Computed values

With r²SCAN+SOC, we obtain for the (101) face of Ta₅Rh₄Pd [P4/mmm] (thickness t = 5.6 Å) (remark: doubtful) a N(E) within ~0.2 eV of EF of 0.941 states/eV per atom.

With vdW-DF3-opt2, we obtain for 6H-ZnS a calculated width of the largest electronic gap close to EF of 1.972 eV and a calculated energy of the lowest unoccupied state relative to the highest occupied state of 1.972 eV. In the lab, it shows a band gap of 3.84 eV (6H).

Calculations on the (010) surface of TaMoN [Cm] (5.9 Å film) with r²SCAN+D3(BJ) (remark: doubtful: the cells may differ in a second way, such as a distortion that only some of them made, so their differences needn't come from the stated change) yield a N(E) within ~0.2 eV of EF of 0.551 states/eV per atom.

Calculations on As substituting for Se in TaW3S6Se2 [Pmm2] (1 in 4) with OFR2 yield a N(E) within ~0.4 eV of EF of 0.273 states/eV per atom.

With PET-OMat-S+D3(BJ) (machine-learned potential), we obtain for CsRbCa₂H₆ [Fm-3m] a Voigt–Reuss–Hill shear modulus of 21.21 GPa, an aggregate Young's modulus Y (VRH) of 49.70 GPa, a maximum zone-centre phonon frequency ω_max of the modelled cell of 1298 cm⁻¹, an alloy formation enthalpy from the Pm-3m parent compounds RbCaH₃ and CsCaH₃ of 0.919 meV per atom, a νH of 0.172 and a speed of sound (longitudinal, polycrystalline) of 4.422 km/s.

Calculations on the neutral Au vacancy (VAu) (12-fold site) in Sc₆Au₅Ga [C2/m] (cell size N_atoms = 36) with r2SCAN meta-GGA yield a N(E) within ~0.4 eV of EF of 0.691 states/eV per atom.

With r2SCAN meta-GGA, we obtain for CaNi₄O₈ [R-3m] a N(E) within ~0.4 eV of EF of 0.373 states/eV per atom, a spin polarization near the Fermi level of 19.71 % and a max. atomic spin moment ms of 1.613 μ_B.

With DFT-LDA, we obtain for substitutional Mn on the Cu site (MnCu) in stannite-type Cu₂CdSnTe₄ (Mn doping level: 25%) (remark: doubtful: the moment doesn't fit the electron count, so bands are partly filled on this k-mesh) a total spin moment ms of the cell of 4.356 μ_B and a max. atomic spin moment ms of 4.509 μ_B.

With r²SCAN+SOC, we obtain for Ta₃NbPt₈ [Immm] (remark: doubtful: it includes the strain energy of another functional's geometry) an alloy formation enthalpy from the I4/mmm parent compounds TaPt₂ and NbPt₂ of 0.131 meV per atom.

Calculations on Ba2Zr6O13 [C2/m] with vdW-DF2 yield a N(E) within ~0.4 eV of EF of 0.183 states/eV per atom.

Calculations on the (11-20) face of wurtsalt ZnZrN₂ (thickness t = 4.9 Å) with HISS yield a calculated direct band gap of 3.348 eV.

Calculations on the (110) surface of DyAu2In [Fm-3m] (4.9 Å film) with DFT (PBEsol) yield an E_vac − EF of 3.61 eV.

With r²SCAN+rVV10, we obtain for Ge₂SbTeSe₂ [Pm] a calculated density of 5.574 g/cm^3, a mean distance to the closest neighbouring atom of 2.591 angstrom, a lattice parameter along the a axis of 8.170 angstrom, a b lattice parameter of 3.806 angstrom, a c-axis lattice parameter of 10.59 angstrom and a β (conventional cell) of 90.89 deg.

Calculations on a neutral S interstitial in Zr3S [P1] (32-atom cell) with DFT (PBEsol) yield a N(E) within ~0.4 eV of EF of 0.774 states/eV per atom.

Calculations on substitutional vanadium on the W site in WOCl₄ [I4] (substitution level 1/5) with r²SCAN+rVV10 yield an energy of substitution of 0.99 eV.

With DFT (PBEsol), we obtain for RbKSr₂Bi₂ [P4mm] (remark: doubtful) a harmonic mean of the directional hole effective masses of 0.765 mₑ.

With HSE06 hybrid DFT, we obtain for NbW₃Mo₈ [Cmmm] a calculated band gap Eg of 0.00 eV.

Calculations on Zr₂PtSi₂ [C2/m] with r2SCAN meta-GGA yield a lattice parameter along the a axis of 6.593 angstrom, a b lattice parameter of 8.268 angstrom and a c-axis lattice parameter of 3.796 angstrom.

With r²SCAN-L, we obtain for Hf6TiC7 [R-3m] a N(E) within ~0.4 eV of EF of 0.138 states/eV per atom.

With DFT (PBEsol), we obtain for the (010) surface of Fr2Na3Br5 [C2/m] (9.3 Å film) a specific surface energy of 0.21 J/m^2.

With MACE-MPA-0 (machine-learned potential), we obtain for BaPt₂AsSb [P2₁/m] a volume per atom of 23.4 Å³/atom.

Calculations on the neutral Au vacancy (VAu) in AuCu₃Zn₄ [P4/mmm] (cell size N_atoms = 32) with r²SCAN+SOC yield a N(E) within ~0.4 eV of EF of 0.251 states/eV per atom.

Calculations on Zn substituting for Al in GaAl2P2Sb [I-4m2] (1 in 10) with HSE06 hybrid DFT yield a calculated energy of the lowest unoccupied state relative to the highest occupied state of 0.000 eV.

Calculations on substitutional Ga on the In site (GaIn) (next to 3 Ag and 9 In) in Ag₃In₄Sn [P3m1] (substitution level 1/16) with r²SCAN+rVV10+SOC (remark: doubtful) yield a N(E) within ~0.4 eV of EF of 0.358 states/eV per atom.